We ran rVV10 on monoclinic Al<sub>3</sub>GaSe<sub>2</sub>S<sub>2</sub> in Pm, #6 and found that its m<sub>h</sub>* (harmonic average over directions) is 0.381 m0, its polycrystalline shear modulus in the Voigt-Reuss-Hill approximation is 17.92 GPa, its Young's modulus E in the Hill approximation is 45.61 GPa, its frequency of the highest optical mode at Γ in the computed cell is 453.5 1/cm, its energy relative to the composition-weighted average of Ga<sub>2</sub>SeS and Al<sub>2</sub>SeS in their P2/m forms is -10.85 meV atom⁻¹ and its ν (Hill average) is 0.272.

We ran PBEsol+D4 on orthorhombic In<sub>2</sub>SSe<sub>2</sub> in Imm2, #44 (remark: doubtful) and found that its m<sub>h</sub>* (harmonic average over directions) is 0.292 m0.

We ran hybrid DFT (HSE06) on cubic TlPN<sub>2</sub> in Fd-3m, #227 (remark: doubtful) and found that its m<sub>h</sub>* (harmonic average over directions) is 0.695 m0.

When tetragonal BeZnTe<sub>2</sub> in I-42d, #122 is calculated with MS0, the m<sub>h</sub>* (harmonic average over directions) is 0.275 m0 and the ΔE (vs. P-4m2 phase) is -12.54 meV atom⁻¹.

We ran hybrid DFT (HSE06) on orthorhombic MgZnGeO<sub>4</sub> in Imma, #74 (remark: doubtful) and found that its m<sub>h</sub>* (harmonic average over directions) is 1.349 m0.

We ran MS-PBEl on hexagonal CaInAsO in P6<sub>3</sub>mc, #186 and found that its m<sub>h</sub>* (harmonic average over directions) is 0.207 m0.

When triclinic Hg<sub>2</sub>SiSeS<sub>3</sub> in P1, #1 is calculated with PBEsol+D3(BJ), the m<sub>h</sub>* (harmonic average over directions) is 0.740 m0.

When rhombohedral KTlI<sub>2</sub> in R3m, #160 is calculated with DFT (r2SCAN), the m<sub>h</sub>* (harmonic average over directions) is 1.309 m0.

When rhombohedral CsKBrI in R3m, #160 is calculated with DFT (r2SCAN) (remark: doubtful), the m<sub>h</sub>* (harmonic average over directions) is 1.665 m0.

When Cs2K2OAt2 in I4/mmm is calculated with DFT (LDA) (remark: doubtful), the m<sub>h</sub>* (harmonic average over directions) is 1.954 m0.

We ran vdW-DF3-opt1 on Mg3ZnS2SeTe in Pm and found that its m<sub>h</sub>* (harmonic average over directions) is 0.384 m0 and its energy relative to the composition-weighted average of Zn<sub>4</sub>S<sub>2</sub>SeTe and Mg<sub>4</sub>S<sub>2</sub>SeTe in their Pm forms is -18.69 meV atom⁻¹.

We ran rev-vdW-DF2 on monoclinic SrCaZnS<sub>3</sub> in C2/c, #15 and found that its m<sub>h</sub>* (harmonic average over directions) is 0.519 m0.

When monoclinic Cs<sub>2</sub>RbInI<sub>4</sub> in P2/m, #10 is calculated with r²SCAN+rVV10 (remark: doubtful), the m<sub>h</sub>* (harmonic average over directions) is 1.374 m0.

When Pb2CaSnTe4 in P2/m is calculated with HLE17 (remark: doubtful), the m<sub>h</sub>* (harmonic average over directions) is 0.133 m0.

When Cd6S2SeTe3 in P3m1 is calculated with r²SCAN+D3(BJ), the m<sub>h</sub>* (harmonic average over directions) is 0.267 m0.

When tetragonal MgInAlSe<sub>4</sub> in I-4, #82 is calculated with DFT (r2SCAN) (remark: doubtful), the m<sub>h</sub>* (harmonic average over directions) is 1.469 m0.